Calculated properties

ωB97M-V/C-PCM//B3LYP-D4 gives the aqueous Si(NH₂)₃-N(CH₃)₂ + OH⁻ reaction (Si–N cleavage, SiCN cluster model) (3 additional explicit water molecules, 1 M etchant, associative mechanism) (remark: this method missed its lab check; the change with temperature is unreliable; ωB97M-V's Si-N barriers are far below those from measured etch rates) a base-10 logarithm of the per-bond Eyring rate in s⁻¹ at 80 °C and an etchant concentration of 1 mol L⁻¹ of -0.1. PBE0-D3(BJ)/SMD//B3LYP-D4 predicts that the aqueous cleavage of the Si-N bond of Si(OH)3-N(CH3)2 (a cluster model of SiCN) by H3PO4 (3 further explicit waters, etchant at 1 mol/L, associative path) (remark: this method missed its lab check; the change with temperature is unreliable; ωB97M-V's Si-N barriers are far below those from measured etch rates) has a base-10 logarithm of the per-bond Eyring rate in s⁻¹ at 80 °C and an etchant concentration of 1 mol L⁻¹ of 8.9 and a base-10 logarithm of the per-bond Eyring rate in s⁻¹ at 160 °C and an etchant concentration of 1 mol L⁻¹ of 9.5. ωB97M-V/C-PCM//B3LYP-D4 predicts that the nucleophilic cleavage by F⁻ of the Si–N bond in the Si(NHSiH₃)₃-NH₂ cluster model of Si3N4 in aqueous media (3 additional explicit water molecules, 1 M etchant, associative mechanism) (remark: this method missed its lab check; the change with temperature is unreliable; ωB97M-V's Si-N barriers are far below those from measured etch rates) has a base-10 logarithm of the per-bond Eyring rate in s⁻¹ at 80 °C and an etchant concentration of 1 mol L⁻¹ of 1.8. PBE0-D3(BJ)/SMD//B3LYP-D4 gives the aqueous oxidation of the Si-Si bond of SiF-Si at a corner of a ten-atom cage cut from silicon and capped with H, as on a (111) face (a cluster model of silicon) by peracetic acid (stepwise oxidation mechanism, 3 additional explicit waters, etchant concentration 1 mol/L) (remark: this method missed its lab check; the change with temperature is unreliable) a base-10 logarithm of the per-bond Eyring rate in s⁻¹ at 80 °C and an etchant concentration of 1 mol L⁻¹ of 0.3. LC-ωPBE-D3(BJ)/SMD//B3LYP-D4 predicts that the combined attack of HF and H₃O⁺ on a SiF₃-OSiF₃ cluster representing SiO₂ with Si–O bond rupture in aqueous medium (with 3 extra water molecules treated explicitly, 1 mol L⁻¹ preassembled etchant, via an associative pathway) (remark: this method missed its lab check; the change with temperature is unreliable; rough, as its top isn't a saddle) has a decadic logarithm of the Eyring–Polanyi rate per bond in s⁻¹ at 80 °C with the pre-formed etchant complex at 1 mol dm⁻³ of 5.6. r²SCAN-D4/SMD//B3LYP-D4 gives the aqueous reaction Si(NHSiH₃)₂(OH)-OSiH₃ + H₃O⁺ (acid hydrolysis of the Si-O bond, silicon oxynitride cluster model) (3 additional explicit water molecules, 1 M etchant, associative mechanism) (remark: this method missed its lab check; the change with temperature is unreliable) a base-10 logarithm of the per-bond Eyring rate in s⁻¹ at 80 °C and an etchant concentration of 1 mol L⁻¹ of 2.3 and a base-10 logarithm of the per-bond Eyring rate in s⁻¹ at 160 °C and an etchant concentration of 1 mol L⁻¹ of 2.1. PBE0-D3(BJ)/SMD//B3LYP-D4 gives the wet-etch step in which aqueous HF₂⁻ and NH₄⁺ together break the Zr-O bond of the ZrO₂ model Zr(OH)₃-OZr(OH)₃ (3 extra explicit H2O, [preassociated etchant] = 1 M, via initial coordination of the entering group to the metal) (remark: this method missed its lab check; the change with temperature is unreliable; rough, as its top isn't a saddle; the metal has fewer neighbors than in many solids, so may react far more easily than its film; the metal may hold too few waters; ωB97M-V's barriers on metals are below measured ones; forms with a further bridge, which can be much lower, were left out) a decadic logarithm of the Eyring–Polanyi rate per bond in s⁻¹ at 80 °C with the pre-formed etchant complex at 1 mol dm⁻³ of 6.7. ωB97M-V/C-PCM//B3LYP-D4 predicts that the aqueous cleavage of the Si-O bond of Si(CH2NH2)(OH)2-OSiH3 (a cluster model of a low-k film or a silane's monolayer) by HF2⁻ (3 additional explicit water molecules, 1 M etchant, associative mechanism) (remark: this method missed its lab check; the change with temperature is unreliable) has a base-10 logarithm of the per-bond Eyring rate in s⁻¹ at 80 °C and an etchant concentration of 1 mol L⁻¹ of 6.5. PBE0-D3(BJ)/SMD//B3LYP-D4 predicts that the aqueous cleavage of the Si-O bond of Si(OH)2(O⁻)-OSiH3 (a cluster model of SiO2 in an alkali) by water (helped by H3PO4) (3 additional explicit water molecules, 1 M etchant, associative mechanism) (remark: this method missed its lab check; the change with temperature is unreliable) has a base-10 logarithm of the per-bond Eyring rate in s⁻¹ at 80 °C and an etchant concentration of 1 mol L⁻¹ of 3.1 and a base-10 logarithm of the per-bond Eyring rate in s⁻¹ at 160 °C and an etchant concentration of 1 mol L⁻¹ of 4.9. LC-ωPBE-D3(BJ)/SMD//B3LYP-D4 predicts that the splitting of the Si–F bond in SiH₂(SiH₃)–F (a cluster mimicking Si after halogen-based etching) by molecular water under aqueous conditions (associative pathway in pure water, 3 extra explicit H2O) (remark: this method missed its lab check; the change with temperature is unreliable) has a common logarithm of the transition-state theory (TST) rate per bond per second in pure water at 80 °C of 2.4 and a common logarithm of the transition-state theory (TST) rate per bond per second in pure water at 160 °C of 2.8. r²SCAN-D4/SMD//B3LYP-D4 gives water-induced In–As bond scission in aqueous In(OH)₂(H₂O)-AsH₂ (a molecular model of InAs) (hydrolysis in pure water, 3 additional explicit water molecules) (remark: this method missed its lab check; the change with temperature is unreliable; the metal has fewer neighbors than in many solids, so may react far more easily than its film; the metal may hold too few waters; ωB97M-V's barriers on metals are below measured ones) a common logarithm of the transition-state theory (TST) rate per bond per second in pure water at 80 °C of -0.2 and a common logarithm of the transition-state theory (TST) rate per bond per second in pure water at 160 °C of 0.7. PBE0-D3(BJ)/SMD//B3LYP-D4 gives the oxidation of the Ge–H bond in the Ge cluster model GeH(GeH₃)₂-H by H₂O₂ in aqueous solution (oxidation by a one-step mechanism, 1 mol dm⁻³ etchant, 6 explicit water molecules added) (remark: this method missed its lab check; the change with temperature is unreliable; B3LYP-D4 and ωB97M-V disagree, so the saddle may be misplaced; ωB97M-V's barriers for Ge and SiGe are far above those from measured etch rates) a base-10 logarithm of the per-bond Eyring rate in s⁻¹ at 80 °C and an etchant concentration of 1 mol L⁻¹ of -7.3. LC-ωPBE-D3(BJ)/SMD//B3LYP-D4 gives the hydrolytic cleavage of the Ge-Ge bond of Ge(GeH₃)₂(OH)-GeH₃ in liquid water (cluster model for Ge) (3 additional explicit water molecules, pure water, direct pathway without an adduct) (remark: this method missed its lab check; the change with temperature is unreliable; rough, as its top isn't a saddle; ωB97M-V's barriers for Ge and SiGe are far above those from measured etch rates) a common logarithm of the transition-state theory (TST) rate per bond per second in pure water at 80 °C of -12.2 and a common logarithm of the transition-state theory (TST) rate per bond per second in pure water at 160 °C of -9.1. PBE0-D3(BJ)/SMD//B3LYP-D4 gives the aqueous cleavage of the Si-O bond of Si(OH)2-O in the ring Si(OH)2O(Si(OH)2O) (a cluster model of strained SiO2) by acid hydrolysis with H3O⁺ (3 additional explicit water molecules, 1 M etchant, associative mechanism) (remark: this method missed its lab check; the change with temperature is unreliable; the vibrations don't confirm a saddle; probably too high, as the hydronium must stay beside the bond) a base-10 logarithm of the per-bond Eyring rate in s⁻¹ at 80 °C and an etchant concentration of 1 mol L⁻¹ of 4.6 and a base-10 logarithm of the per-bond Eyring rate in s⁻¹ at 160 °C and an etchant concentration of 1 mol L⁻¹ of 4.3. ωB97M-V/C-PCM//B3LYP-D4 gives Si(OH)₂F–OSiH₃ + H2O (aqueous Si–O cleavage assisted by H₂SO₄, SiO₂ cluster model) (with 3 extra water molecules treated explicitly, 1 mol L⁻¹ preassembled etchant, via an associative pathway) (remark: this method missed its lab check; the change with temperature is unreliable) a decadic logarithm of the Eyring–Polanyi rate per bond in s⁻¹ at 80 °C with the pre-formed etchant complex at 1 mol dm⁻³ of 0.5 and a decadic logarithm of the Eyring–Polanyi rate per bond in s⁻¹ at 160 °C with the pre-formed etchant complex at 1 mol dm⁻³ of 0.8. ωB97M-V/C-PCM//B3LYP-D4 gives the aqueous cleavage of the Si-O bond of Si(CH=CH2)(OH)2-OSiH3 (a cluster model of a low-k film or a silane's monolayer) by H3PO4 (3 additional explicit water molecules, 1 M etchant, associative mechanism) (remark: this method missed its lab check; the change with temperature is unreliable) a base-10 logarithm of the per-bond Eyring rate in s⁻¹ at 80 °C and an etchant concentration of 1 mol L⁻¹ of -1.4 and a base-10 logarithm of the per-bond Eyring rate in s⁻¹ at 160 °C and an etchant concentration of 1 mol L⁻¹ of -0.9. PBE0-D3(BJ)/SMD//B3LYP-D4 gives the aqueous cleavage of the Si-O bond of Si(C3H7)(OH)2-OSiH3 (a cluster model of a low-k film or a silane's monolayer) by acid hydrolysis with H3O⁺ (3 additional explicit water molecules, 1 M etchant, associative mechanism) (remark: this method missed its lab check; the change with temperature is unreliable; probably too high, as the hydronium must stay beside the bond) a base-10 logarithm of the per-bond Eyring rate in s⁻¹ at 80 °C and an etchant concentration of 1 mol L⁻¹ of -2.2 and a base-10 logarithm of the per-bond Eyring rate in s⁻¹ at 160 °C and an etchant concentration of 1 mol L⁻¹ of -1.2. PBE0-D3(BJ)/SMD//B3LYP-D4 gives the aqueous cleavage of the Si-O bond of Si(CH2NH2)(OH)2-OSiH3 (a cluster model of a low-k film or a silane's monolayer) by OH⁻ (3 further explicit waters, etchant at 1 mol/L, associative path) (remark: this method missed its lab check; the change with temperature is unreliable) a base-10 logarithm of the per-bond Eyring rate in s⁻¹ at 80 °C and an etchant concentration of 1 mol L⁻¹ of 3.1. ωB97M-V/C-PCM//B3LYP-D4 predicts that Ga–As bond scission in Ga(OH)₂(H₂O)-AsH₂, a molecular model of GaAs, via acidic hydrolysis with H₃O⁺ in water (hydrolysis reaction, 3 additional explicit waters, etchant concentration 1 mol/L) (remark: this method missed its lab check; the change with temperature is unreliable; the metal has fewer neighbors than in many solids, so may react far more easily than its film; the metal may hold too few waters; ωB97M-V's barriers on metals are below measured ones) has a base-10 logarithm of the per-bond Eyring rate in s⁻¹ at 80 °C and an etchant concentration of 1 mol L⁻¹ of 0.4 and a base-10 logarithm of the per-bond Eyring rate in s⁻¹ at 160 °C and an etchant concentration of 1 mol L⁻¹ of 1.3. PBE0-D3(BJ)/SMD//B3LYP-D4 gives the aqueous cleavage of the Si-C bond of Si(OH)3-CH2SiH3 (a cluster model of SiC or SiCO) by HF2⁻ (6 further explicit waters, etchant at 1 mol/L, associative path) (remark: this method missed its lab check; the change with temperature is unreliable) a base-10 logarithm of the per-bond Eyring rate in s⁻¹ at 80 °C and an etchant concentration of 1 mol L⁻¹ of -9.9. r²SCAN-D4/SMD//B3LYP-D4 predicts that the Si(NH₂)₃-NH₂ + HF reaction in water (Si–N bond breaking, silicon nitride cluster model) (3 additional explicit water molecules, 1 M etchant, associative mechanism) (remark: this method missed its lab check; the change with temperature is unreliable; ωB97M-V's Si-N barriers are far below those from measured etch rates) has a base-10 logarithm of the per-bond Eyring rate in s⁻¹ at 80 °C and an etchant concentration of 1 mol L⁻¹ of 10.0. r²SCAN-D4/SMD//B3LYP-D4 predicts that the GeH₂(OH)-GeH₃ + H₂O₂ reaction in water (Ge–Ge bond oxidation, Ge cluster model) (stepwise oxidation mechanism, 3 additional explicit waters, etchant concentration 1 mol/L) (remark: this method missed its lab check; the change with temperature is unreliable; ωB97M-V's barriers for Ge and SiGe are far above those from measured etch rates) has a base-10 logarithm of the per-bond Eyring rate in s⁻¹ at 80 °C and an etchant concentration of 1 mol L⁻¹ of -4.0. r²SCAN-D4/SMD//B3LYP-D4 predicts that Ti(OH)₃–OTi(OH)₃ + H2O (aqueous Ti–O cleavage assisted by NH₃, TiO₂ cluster model) (hydrolysis reaction, 3 additional explicit waters, etchant concentration 1 mol/L) (remark: this method missed its lab check; the change with temperature is unreliable; the metal has fewer neighbors than in many solids, so may react far more easily than its film; the metal may hold too few waters; ωB97M-V's barriers on metals are below measured ones; forms with a further bridge, which can be much lower, were left out) has a base-10 logarithm of the per-bond Eyring rate in s⁻¹ at 80 °C and an etchant concentration of 1 mol L⁻¹ of 6.7. ωB97M-V/C-PCM//B3LYP-D4 gives the aqueous cleavage of the Si-H bond of SiH(SiH3)2-H (a cluster model of silicon) by F⁻ with NH4⁺ (with 3 extra water molecules treated explicitly, 1 mol L⁻¹ preassembled etchant, via an associative pathway) (remark: this method missed its lab check; the change with temperature is unreliable) a decadic logarithm of the Eyring–Polanyi rate per bond in s⁻¹ at 80 °C with the pre-formed etchant complex at 1 mol dm⁻³ of -3.7. r²SCAN-D4/SMD//B3LYP-D4 predicts that the Si(NH₂)(OH)₂-N(SiH₃)₂ + HF reaction in water (Si–N bond breaking, silicon nitride cluster model) (3 additional explicit water molecules, 1 M etchant, associative mechanism) (remark: this method missed its lab check; the change with temperature is unreliable; probably overstates the barrier, as another protonated group would leave first; a lower path may exist; ωB97M-V's Si-N barriers are far below those from measured etch rates) has a base-10 logarithm of the per-bond Eyring rate in s⁻¹ at 80 °C and an etchant concentration of 1 mol L⁻¹ of 3.5. r²SCAN-D4/SMD//B3LYP-D4 predicts that the aqueous oxidation of the Si-H bond of Si(SiH3)(NH2)(OH)-H (a cluster model of silicon with nitrogen) by peracetic acid (stepwise oxidation mechanism, 3 additional explicit waters, etchant concentration 1 mol/L) (remark: this method missed its lab check; the change with temperature is unreliable; probably overstates the barrier, as another protonated group would leave first) has a base-10 logarithm of the per-bond Eyring rate in s⁻¹ at 80 °C and an etchant concentration of 1 mol L⁻¹ of 7.1. ωB97M-V/C-PCM//B3LYP-D4 predicts that the aqueous reaction of HF with the hydrogen-terminated Si10 cage that cleaves the SiH(OH)-Si bond at an edge site representing the (100) surface (3 additional explicit water molecules, 1 M etchant, associative mechanism) (remark: this method missed its lab check; the change with temperature is unreliable) has a base-10 logarithm of the per-bond Eyring rate in s⁻¹ at 80 °C and an etchant concentration of 1 mol L⁻¹ of -0.5. LC-ωPBE-D3(BJ)/SMD//B3LYP-D4 predicts that the aqueous cleavage of the Si-N bond of Si(NH2)2-NH in the ring Si(NH2)2NH(SiH2NH) (a cluster model of silicon nitride) by water (helped by H3PO4) (3 further explicit waters, etchant at 1 mol/L, associative path) (remark: this method missed its lab check; the change with temperature is unreliable; probably overstates the barrier, as another protonated group would leave first; another path, with a much lower barrier, may be taken instead; ωB97M-V's Si-N barriers are far below those from measured etch rates) has a base-10 logarithm of the per-bond Eyring rate in s⁻¹ at 80 °C and an etchant concentration of 1 mol L⁻¹ of 0.1 and a base-10 logarithm of the per-bond Eyring rate in s⁻¹ at 160 °C and an etchant concentration of 1 mol L⁻¹ of 2.5. PBE0-D3(BJ)/SMD//B3LYP-D4 gives OH⁻ attack on the germanium model cluster GeH(GeH₃)(OH)-H in water with cleavage of the Ge–H bond (3 additional explicit water molecules, 1 M etchant, associative mechanism) (remark: this method missed its lab check; the change with temperature is unreliable; ωB97M-V's barriers for Ge and SiGe are far above those from measured etch rates) a base-10 logarithm of the per-bond Eyring rate in s⁻¹ at 80 °C and an etchant concentration of 1 mol L⁻¹ of -5.0. PBE0-D3(BJ)/SMD//B3LYP-D4 gives the Si–Si oxidation reaction between the HO₂⁻ anion and the Si(SiH₃)F₂–SiH₃ molecular cluster model of silicon in water (stepwise oxidation mechanism, 3 additional explicit waters, etchant concentration 1 mol/L) (remark: this method missed its lab check; the change with temperature is unreliable) a base-10 logarithm of the per-bond Eyring rate in s⁻¹ at 80 °C and an etchant concentration of 1 mol L⁻¹ of 7.4. DLPNO-CCSD(T)/CBS//B3LYP-D4 plus ωB97M-V/SMD solvation gives the aqueous cleavage of the Ge-H bond of Ge(SiH3)F2-H (a cluster model of SiGe) by water (3 further explicit waters, in pure water, associative path) (remark: this method missed its lab check; the change with temperature is unreliable; ωB97M-V's barriers for Ge and SiGe are far above those from measured etch rates) a common logarithm of the transition-state theory (TST) rate per bond per second in pure water at 80 °C of -8.2 and a common logarithm of the transition-state theory (TST) rate per bond per second in pure water at 160 °C of -5.8. DLPNO-CCSD(T)/CBS//B3LYP-D4 plus ωB97M-V/SMD solvation predicts that the Si–Si oxidation reaction between the HO₂⁻ anion and the SiH(SiH₃)F–SiH₃ molecular cluster model of silicon in water (stepwise oxidation mechanism, 3 additional explicit waters, etchant concentration 1 mol/L) (remark: this method missed its lab check; the change with temperature is unreliable; rough, as its top isn't a saddle) has a base-10 logarithm of the per-bond Eyring rate in s⁻¹ at 80 °C and an etchant concentration of 1 mol L⁻¹ of 7.5.